DFT results

Crystal, Symmetry, Case, Method, Remark, Result
BaYMn4P4, P4/mmm, "neutral Ba-on-Y antisite, 40-atom cell, from the pure elements", LDA, doubtful: it includes the strain energy of another functional's geometry, formation energy E_f 1.5 eV
InSb, -, "thin (110)-oriented layer, roughly 8 Å in thickness, outermost Sb sites occupied by N", SCAN+rVV10, -, density of states within about 0.2 eV of the Fermi energy 0.795 states/eV per atom
Ca5Ge3O11, P-1, "Ga substituting for Ge (site 2 of 3), 1 of 6 replaced", PBEsol, -, theoretical largest gap near EF 3.253 eV; theoretical gap between the highest occupied and lowest unoccupied levels 0.000 eV
CdZn2S2Te, P3m1, "(11-20) face, 8.1 Å thick film", PBEsol, -, theoretical Eg (direct) 1.593 eV
Mg4Pd2Ag3, P-3m1, "(10-10) face, 11.7 Å thick film", r²SCAN+D3(BJ)-ATM, -, work function φ 3.9 eV
Cu3AsSe4, P-43m, "P substituting for As, 1 in 8", PBEsol, -, energy of substitution 0.1 eV
Mn2Rh6B, Fm-3m, "neutral B interstitial, 36-atom cell", HISS, -, density of states within about 0.4 eV of the Fermi energy 0.427 states/eV per atom; spin polarization P close to the Fermi level 5.10 %
Sc3HfPd4, R-3m, "(11-20) face, 9.3 Å thick film", HSE06, -, theoretical energy band gap 0.0 eV
luzonite (Cu3AsS4), -, "Pt substituting for Cu (site 1 of 2), 1 of 12 replaced", MACE-MPA-0 (machine-learned potential), -, energy of substitution 0.7 eV
NiAl2, Immm, "(100) surface, 6.2 Å film", r2SCAN, doubtful: it includes the strain energy of another functional's geometry, surface energy σ 1.7 J m⁻²
Y5Te, P4/mmm, "(110) face, 5.4 Å thick film", LDA, -, density of states within about 0.2 eV of the Fermi energy 1.538 states/eV per atom
Ta4Al2CN, P-3m1, "neutral N interstitial, 32-atom cell", PBEsol, -, density of states within about 0.4 eV of the Fermi energy 0.308 states/eV per atom
MgNb2Ir2, P4/mbm, "W substituting for Nb, 1 of 12 replaced", LDA, doubtful: it includes the strain energy of another functional's geometry, energy of substitution 0.8 eV
Ta7PbW8, C2/m, closely spaced impurity pair, r2SCAN, -, density of states within about 0.4 eV of the Fermi energy 0.589 states/eV per atom; pair binding energy (negative = bound) -0.215 eV
CdCN2, R-3m, "Hf substituting for Cd, 1 in 8", HSE06, -, theoretical largest gap near EF 3.107 eV; theoretical gap between the highest occupied and lowest unoccupied levels 0.000 eV
La2PtPd, -, "(11-20) film, about 8 Å thick ({110} on the underlying cubic axes), with Y for the outermost La", PBEsol, -, avg. NN distance rNN 2.774 angstrom; out-of-plane distance between the outermost atoms 6.358 angstrom; nearest-neighbour distance from a substitution site to the rest of the slab 2.725 angstrom
Nb2CrFe3, P63/mmc, -, BEEF-vdW, -, magnetic moment 0.3 μB/atom
Cu2FeAlO4, P-3m1, "(10-10) face, 9.8 Å thick film", r2SCAN, -, avg. NN distance rNN 1.852 angstrom; slab thickness d between the centres of the outermost atoms 9.506 angstrom; smallest interatomic separation 1.817 angstrom
Ti3Ru2, P4/mmm, "neutral Ti-on-Ru antisite defect (site 2 of 2), 40-site supercell, μ_Ru at the Ru-rich limit", PET-OMAD-S (machine-learned potential), -, formation energy E_f 2.8 eV
hexagonal Pd2Si, -, "Al substituting for Pd (11-fold site), 2.78% Al doping", HISS, -, density of states within about 0.4 eV of the Fermi energy 0.107 states/eV per atom
Li3AlGa2O6, Cm, "(010) surface, 9.2 Å film", r2SCAN, -, electron affinity (EA) 3.8 eV
Li2TiO3, C2/c, "(010) face, 12.8 Å thick film", HSEsol, -, ionisation energy 7.4 eV
ordered Sc0.25Ga0.25Al0.5N, Cmmm, "Ge substituting for Ga, 1 of 4 replaced", PET-OMat-S (machine-learned potential), -, energy of substitution 1.3 eV
ZnInAsTe, R3m, "Bi substituting for Te, 1 of 7 replaced", AM05, doubtful, total magnetic moment per cell 0.221 μB; maximum site-projected spin moment 0.059 μB
Y2HfO5, Cmcm, "(001) surface, 16.1 Å film", PBEsol, -, surface energy σ 1.4 J m⁻²
Ga4BP4Sb, R3m, "(11-20) surface, 5.7 Å film", PBEsol, -, density of states within about 0.2 eV of the Fermi energy 0.129 states/eV per atom
BaMg2AgIn, I4mm, -, PBEsol, -, ΔEf -0.3 eV atom⁻¹
VSb3Se8, R-3m, "two-dimensional structure, 2-layer", LDA, doubtful, density of states within about 0.2 eV of the Fermi energy 0.431 states/eV per atom; spin polarization P close to the Fermi level 34.61 %
Ag2TlAsS4, I222, -, PBEsol, without LO-TO splitting, top zone-centre optical mode 383 cm^-1
Fe3As, P63/mmc, -, LDA, doubtful: it includes the strain energy of another functional's geometry, ΔEf 0.1 eV atom⁻¹
ScInGaN3, Cc, "Cd substituting for Sc, 1 of 6 replaced", HSE06, -, theoretical largest gap near EF 1.760 eV; theoretical gap between the highest occupied and lowest unoccupied levels 0.797 eV; total magnetic moment per cell 1 μB; maximum site-projected spin moment 0.524 μB
Y4PtZn2Al, R-3m, "(11-20) surface, 7.5 Å film", HSE06, -, theoretical energy band gap 0.0 eV